DFT-PBEsol predicts that a film with its surfaces parallel to the (110) planes of intermetallic CaSc4Pd5 (about 9 Å thick (on the ordered crystal's own axes), with Sr for the outermost Ca) has an average nearest-neighbor distance of 2.714 Å, a geometric thickness (center to center of the outermost atoms) of 8.146 Å and a d_NN between a substituted site and the rest of the film of 3.249 Å.
SOGGA predicts that a gallium dopant on a silicon site (GaSi) in hexagonal BeHfSi (beryllium hafnium silicide) [P63/mmc] (1 in 24) (remark: doubtful) has an energy of substitution of 0.62 eV.
WC predicts that rhombohedral intermetallic Rh3Ga2Al2 [R-3m] has a mean density of states in a window of roughly ±0.2 eV centred on E_F of 0.481 states/eV per atom.
vdW-DF-cx gives Bi3SbP4S4 [P1] a hole effective mass (harmonic mean over directions) of 0.379 m0.
optB88-vdW gives neutral interstitial copper (Cu_i) in B27 CuY (32-atom cell) a mean density of states in a window of roughly ±0.4 eV centred on E_F of 0.786 states/eV per atom.
MS-PBEl gives the (0 0 1) surface of orthorhombic Ti2VGe6 (titanium vanadium germanide) [C222] (20.0 Å film) (remark: doubtful: it includes the strain energy of another functional's geometry) a surface energy σ of 1.61 J m-2.
PET-OMat-S (machine-learned potential) gives the (010) surface of Ba5SnS6 [C2/m] (13.3 Å film) a surface energy σ of 0.50 J m-2.
DFT-HSE06 gives Ge substituting for Si in CaMnRuSi2 [I-4m2] (1 in 10) (remark: doubtful: it includes the strain energy of another functional's geometry) an energy of substitution of 0.17 eV.
BEEF-vdW gives a neutral Y-on-Ge antisite (site 2 of 3) in Y2Cu3GaGe4 [P-4m2] (30-atom cell) a mean density of states in a window of roughly ±0.4 eV centred on E_F of 0.364 states/eV per atom.
DFT-PBEsol predicts that a barium dopant on a rubidium site (BaRb) (next to 3 Cu, 4 K, 4 Rb and 3 Sb) in rhombohedral Rb3K2CuSb2 (rubidium potassium copper antimonide) [R-3m] (1 in 12) (remark: doubtful) has an energy of substitution of 0.22 eV.
vdW-DF-C09 gives Sr4SeSI4 [C2/m] an average volume per atom of 36.5 Å3/atom.
DFT-HSE06 predicts that monoclinic intermetallic PdPt5Cu4 [P2/m] has a calculated bandgap energy of 0.00 eV.